Calculated properties

* wurtzite ZnO, at 20 GPa: HSE06@PBE theoretical energy gap 2.75 eV [experiment: ZnO (P63mc) at ambient pressure: band gap = 3.2 eV (bulk)]
* Al$_{5}$NP$_{4}$ (Imm2, No. 44), +0.8% uniaxial strain along [010]: PBE+D3 directionally averaged hole effective mass (harmonic mean) 0.430 m_e, strain energy per atom 0.531 meV atom⁻¹, σ (uniaxial, tension positive) 1.155 GPa
* ordered Hf$_{0.75}$Zr$_{0.25}$O$_{2}$ (Pmm2, No. 25), +1.6% biaxial strain in the (100) plane, other dimensions held: DFT (PBE) (remark: doubtful) directionally averaged hole effective mass (harmonic mean) 1.237 m_e
* FeCoNi$_{2}$ (Pmmm, No. 47), -1% biaxial strain in the (001) plane: revPBE near-Fermi-level density of states (DOS, window half-width ≈ 0.2 eV) 0.798 states/eV per atom, Fermi velocity averaged over the Fermi surface 3.020 10⁵ m/s, spin polarization P close to the Fermi level -62.79 %, maximum spin magnetic moment on a single atom 2.652 μ_B
* Ga$_{3}$PSb$_{2}$ (P3m1, No. 156): rVV10 near-Fermi-level density of states (DOS, window half-width ≈ 0.2 eV) 0.063 states/eV per atom
* cubic BaPbO3 (Pm-3m): DFT (PBE) (remark: doubtful) near-Fermi-level density of states (DOS, window half-width ≈ 0.2 eV) 0.145 states/eV per atom
* GaAlAsBi (I2$_{1}$2$_{1}$2$_{1}$, No. 24): PET-OMAD-S (machine-learned potential) formation energy -0.11 eV per atom
* Ga$_{5}$AlP$_{6}$ (Cm, No. 8), +2% biaxial strain in the (001) plane, other dimensions held: PBE0@PBE theoretical lowest direct bandgap 2.833 eV
* Ba$_{2}$YGaS$_{5}$ (Cmc2$_{1}$, No. 36), -1.5% biaxial strain in the (010) plane: DFT (PBEsol) strain energy per atom 2.668 meV atom⁻¹, average in-plane stress (tensile positive) -1.097 GPa
* Tl$_{4}$Cl$_{7}$ (R$\bar{3}$m, No. 166), at 4 GPa: TPSS CBM effective mass 0.36 m_e
* ordered Hf$_{0.5}$Zr$_{0.5}$H$_{2}$ (Fd$\bar{3}$m, No. 227): PET-MAD-S 1.6 (machine-learned potential) incompressibility 105 GPa
* KLiPdBr4 (Pmmm): DFT (PBEsol) theoretical energy gap 0.85 eV
* BaHfH$_{6}$ (R$\bar{3}$m, No. 166): AM05 (remark: doubtful: it includes the strain energy of another functional's geometry) formation energy -0.29 eV per atom
* LiGaS$_{2}$ (P$\bar{3}$m1, No. 164), +3% biaxial strain in the (0001) plane: PET-OMAD-S+D3(BJ) (machine-learned potential) strain energy per atom 15.30 meV atom⁻¹, average in-plane stress (tensile positive) 4.979 GPa
* HfSTe, sheet, +2.25% biaxial strain in its plane: DFT (PBEsol) theoretical energy gap 0.22 eV
* Ba$_{4}$PbSn$_{5}$O$_{15}$ (P4/mmm, No. 123), -1% biaxial strain in the (001) plane: DFT (PBE) out-of-plane strain ε$_{⊥}$ for the (001) orientation 0.646 %